DFT results

SiH₃(NiPr₂) on the bare InP(110) surface, coverage 0.68 per nm², intact by rev-vdW-DF2//r²SCAN+rVV10 (remark: the same calculation in r2SCAN+rVV10 missed its lab check) → adsorption energy (negative if bound) -0.70 eV
epitaxial Ir strained to the in-plane lattice of Pt(111) by RPBE (remark: the same calculation in r2SCAN+rVV10 missed its lab check on wetting) → energy per atom to add monolayer 1 from the unstrained bulk metal (negative if it wets) 0.58 eV, energy per atom to add monolayer 2 from the unstrained bulk metal -0.08 eV, energy per atom to add monolayer 3 from the unstrained bulk metal 0.01 eV, change in surface energy from the first monolayer, against the bulk metal 1.34 J/m², binding energy per atom of the first monolayer against free atoms (positive if bound) 5.95 eV, energy per atom to bury the first monolayer under the substrate's top layer -0.40 eV